Computed values

ZnF2(110) surface with one added formula unit of ZnF2, reaction Zn* + 2 F* + 2 HCOOH(g) → Zn(HCOO)2(g) + 2 HF(g) at the added Zn atom (originally bonded to 5 F), 1.65 nm² supercell
functional: RPBE//r2SCAN+rVV10
remark: r2SCAN+rVV10 missed its lab check on which materials etch
overall reaction energy, normalised to the number of atoms removed: 0.55 eV

bulk AlF3 [R-3c], etch reaction AlF3(s) + H2O(g) → AlF2(OH)(g) + HF(g)
functional: HSE06-D3(BJ)//r2SCAN+rVV10
remark: only r2SCAN+rVV10 has a lab check's verdict
overall reaction energy, normalised to the number of atoms removed: 3.56 eV

crystalline LaF3 [P-3c1], etch reaction LaF3(s) + 2 Hacnac(g) → LaF(acnac)2(g) + 2 HF(g) (acnac = 4-iminopent-2-en-2-olate)
functional: rev-vdW-DF2//r2SCAN+rVV10
remark: only r2SCAN+rVV10 has a lab check's verdict
overall reaction energy, normalised to the number of atoms removed: 4.22 eV

fluorinated rutile SnO2(110) slab with 9.3 surface F per nm², reaction Sn* + 4 F* + 2 N2H4(g) → Sn vacancy + SnF4(N2H4)2(g) at a top Sn atom (originally bonded to 5 O and 1 F), 1.29 nm² supercell
functional: r2SCAN+rVV10
remark: not checked against measurements; sensitive to the slab's thickness
overall reaction energy, normalised to the number of atoms removed: 3.09 eV

MgF2(110) slab, reaction Mg* + 2 F* + 2 CH3SH(g) → Mg vacancy + Mg(SCH3)2(g) + 2 HF(g) at a top Mg atom (originally bonded to 5 F), 1.58 nm² supercell
functional: HSE06-D3(BJ)//r2SCAN+rVV10
remark: r2SCAN+rVV10 missed its lab check on which materials etch
overall reaction energy, normalised to the number of atoms removed: 7.16 eV

NiF2(110), reaction Ni* + 2 F* + 2 pyridine(g) → Ni vacancy + NiF2(py)2(g) (py = pyridine) at a top Ni atom (originally bonded to 5 F), 1.20 nm² cell
functional: RPBE//r2SCAN+rVV10
remark: not checked against measurements; a structure isn't fully relaxed; another spin state is close in energy
overall reaction energy, normalised to the number of atoms removed: 0.73 eV

crystalline Al2O3 [R-3c], etch reaction 1/2 Al2O3(s) + 3 HCl(g) + PEt3(g) → AlCl3(PEt3)(g) + 1.5 H2O(g)
functional: r2SCAN+rVV10
overall reaction energy, normalised to the number of atoms removed: -0.24 eV

crystalline LaCl3 [P63/m], etch reaction LaCl3(s) + 3 CH3OH(g) → La(OCH3)3(g) + 3 HCl(g)
functional: ωB97M-V//r2SCAN+rVV10
remark: only r2SCAN+rVV10 has a lab check's verdict
overall reaction energy, normalised to the number of atoms removed: 5.62 eV

crystalline MgCl2 [R-3m], etch reaction MgCl2(s) + CH3COOH(g) → MgCl(CH3COO)(g) + HCl(g)
functional: ωB97M-V//r2SCAN+rVV10
remark: only r2SCAN+rVV10 has a lab check's verdict
overall reaction energy, normalised to the number of atoms removed: 2.45 eV

fluorinated m-HfO2(-111), F areal density 18.3 × 10¹⁴ cm⁻², reaction Hf* + 4 F* + 2 PMe3(g) → Hf vacancy + HfF4(PMe3)2(g) at a top Hf atom (originally bonded to 6 F; already out on the surface, 6.3 Å from its lattice site), on a reconstructed surface, cell area 1.31 nm²
functional: ωB97M-V//r2SCAN+rVV10
remark: not checked against measurements; the surface has many rebuilt forms, and lower ones may exist; the surface is metastable, as it has a lower form
overall reaction energy, normalised to the number of atoms removed: 0.90 eV

crystalline ZnCl2 [Pna21], etch reaction ZnCl2(s) + SMe2(g) → ZnCl2(SMe2)(g)
functional: rev-vdW-DF2//r2SCAN+rVV10
remark: only r2SCAN+rVV10 has a lab check's verdict
overall reaction energy, normalised to the number of atoms removed: 0.58 eV

amorphous HfOF2, reaction Hf* + 4 F* + Ga(NMe2)3(g) → Hf vacancy + HfF3(NMe2)(g) + GaF(NMe2)2(g) at a top Hf atom (originally bonded to 6 F), 1.39 nm² cell
functional: ωB97M-V//r2SCAN+rVV10
remark: r2SCAN+rVV10 missed its lab check on which materials etch; one site of one small amorphous model
overall reaction energy, normalised to the number of atoms removed: 3.46 eV

bulk InF3 [R-3c], etch reaction InF3(s) + 3 CF3COOH(g) → In(CF3COO)3(g) + 3 HF(g)
functional: ωB97M-V//r2SCAN+rVV10
remark: only r2SCAN+rVV10 has a lab check's verdict
overall reaction energy, normalised to the number of atoms removed: 2.21 eV

crystalline SrF2 [Fm-3m], etch reaction SrF2(s) + Hdmae(g) → SrF(dmae)(g) + HF(g) (dmae = 2-dimethylaminoethoxide)
functional: ωB97M-V//r2SCAN+rVV10
remark: only r2SCAN+rVV10 has a lab check's verdict
overall reaction energy, normalised to the number of atoms removed: 4.92 eV

crystalline PbF2 [Fm-3m], etch reaction PbF2(s) + 2 CH4(g) → Pb(CH3)2(g) + 2 HF(g)
functional: rev-vdW-DF2//r2SCAN+rVV10
remark: only r2SCAN+rVV10 has a lab check's verdict
overall reaction energy, normalised to the number of atoms removed: 5.35 eV

crystalline MnCl2 [R-3m], etch reaction MnCl2(s) + 2 CH3COOH(g) → Mn(CH3COO)2(g) + 2 HCl(g)
functional: ωB97M-V//r2SCAN+rVV10
remark: only r2SCAN+rVV10 has a lab check's verdict
overall reaction energy, normalised to the number of atoms removed: 2.73 eV